{"formula": "calcium aluminum carbide (CaAl₃C₃)", "sg": "P6₃/mmc", "xc": "r2SCAN", "remark": "the magnetic order is undecided", "largest site-resolved magnetic moment [μ_B]": 0.14, "Js [T]": 0.07, "absolute DOS spin polarization at EF [%]": 50, "energy of the lowest non-ferromagnetic order relative to the ferromagnetic state [meV per magnetic atom]": 3}
{"formula": "Dy₂IrAu intermetallic", "sg": "Fm-3m", "xc": "r2SCAN", "room-temperature resistivity [micro-ohm cm]": 13.9}
{"formula": "MgNi₄Cd₂Sn intermetallic", "sg": "P4/mmm", "xc": "PBEsol", "E_f [eV per atom]": -0.12}
{"formula": "Cu12Al17", "sg": "I-43m", "xc": "r2SCAN", "cell volume per atom [Å³ per atom]": 13.7}
{"formula": "In4Ge(PF6)4BrF", "sg": "P1", "case": "gap: G0W0", "xc": "the Bethe-Salpeter equation (on r2SCAN's bands, from G0W0's gap)", "theoretical energy of the lowest optically active exciton (with Eg from G0W0) [eV]": 5.98}
{"formula": "cesium barium antimonide (CsBaSb)", "sg": "P4/nmm", "case": "(103)-oriented surface", "xc": "r2SCAN", "surface energy γ [J/m^2]": 0.25}
{"formula": "O₄SiZn₂-II", "xc": "r2SCAN", "bulk modulus B [GPa]": 149}
{"formula": "BrCl₃Zr₅", "sg": "P3m1", "xc": "r2SCAN", "magnetic moment [μB/atom]": 0.00}
{"formula": "Zr6GaBiH2", "sg": "Fm-3m", "xc": "a learned potential, on a structure that the potential relaxed and DFT didn't", "MLIP-relaxed volume (no DFT relaxation) [Å³ per atom]": 17.31, "E_f (MLIP energy and geometry, not DFT-relaxed) [eV per atom]": -0.388, "ΔE_MLIP vs. competing phases (MLIP-relaxed, not DFT-relaxed) [meV per atom]": 106}
{"formula": "Sr₃Ir intermetallic", "sg": "Cmcm", "xc": "r2SCAN, from the Fermi surface", "mean intraband plasma frequency at the r2SCAN level [eV]": 2.63}
{"formula": "Al4Si", "sg": "R-3m", "xc": "r2SCAN", "modulus of elasticity in shear [GPa]": 35, "elastic modulus (E) [GPa]": 94}
{"formula": "WRe2Se4", "sg": "P-1", "case": "temperature: 300", "xc": "Boltzmann equation in PET-MAD, on a structure that the potential relaxed and DFT didn't", "average lattice thermal conductivity at 300 K from the Boltzmann transport equation with a machine-learned potential [W/mK]": 5.74, "phonon thermal conductivity in the direction of highest conductivity at 300 K from Boltzmann transport calculations with an ML potential [W/mK]": 6.07, "smallest eigenvalue of κ_lat (ML potential, phonon BTE, T = 300 K) [W/mK]": 5.41, "ratio of maximum to minimum directional lattice thermal conductivity at 300 K from the Boltzmann transport equation with a machine learning interatomic potential": 1.12, "average isotopically pure lattice thermal conductivity at 300 K (BTE, machine-learning potential) [W/mK]": 5.82, "mean frequency-normalised phonon linewidth at 300 K from MLIP-based Boltzmann transport [%]": 0.72}